At the r2SCAN level, the (10-10) LaPdGa surface [P-62m, #189] (6.2 Å thick layer) shows a ⟨dNN⟩ of 2.742 Å, a slab thickness between the outermost nuclei of 4.975 Å and a shortest nearest-neighbor distance of 2.643 Å.

According to r2SCAN, the (100) surface of IrRh2Zn [I4/mmm] (7.6 Å film) has a ⟨dNN⟩ of 2.597 Å, a slab thickness between the outermost nuclei of 5.774 Å and a shortest nearest-neighbor distance of 2.555 Å.

At the r2SCAN level, the (11-20) MgZr3 surface [R-3m, #166] (12.7 Å thick layer) shows a ⟨dNN⟩ of 3.088 Å, a slab thickness between the outermost nuclei of 10.99 Å and a shortest nearest-neighbor distance of 3.026 Å.

At the r2SCAN level, the (101) IrPtSn4 surface [P4/mmm, #123] (14.8 Å thick layer) shows a ⟨dNN⟩ of 2.747 Å, a slab thickness between the outermost nuclei of 12.99 Å and a shortest nearest-neighbor distance of 2.681 Å.

According to r2SCAN, the (100) surface of VAu3 [P4/nmm] (9.3 Å film) has a ⟨dNN⟩ of 2.629 Å, a slab thickness between the outermost nuclei of 7.916 Å and a shortest nearest-neighbor distance of 2.196 Å.

According to HSE06, the (001) Pb4Se3Te surface [P2_1/m, #11] (10.1 Å thick layer) has a ⟨dNN⟩ of 2.859 Å, a slab thickness between the outermost nuclei of 8.694 Å and a shortest nearest-neighbor distance of 2.773 Å.

According to r2SCAN, the (010) surface of WRh2 [Pnma] (4.3 Å film) has a ⟨dNN⟩ of 2.533 Å, a slab thickness between the outermost nuclei of 2.272 Å and a shortest nearest-neighbor distance of 2.525 Å.

According to r2SCAN, the (001) ScAg2Zn surface [Cmcm, #63] (9.2 Å thick layer) has a ⟨dNN⟩ of 2.797 Å, a slab thickness between the outermost nuclei of 7.040 Å and a shortest nearest-neighbor distance of 2.756 Å.